Simulation summary

ZrCo₂Be₂ (#139) by r²SCAN -> ΔE vs. competing phases 66 meV/atom, electronic DOS g(EF) 0.23 per eV per atom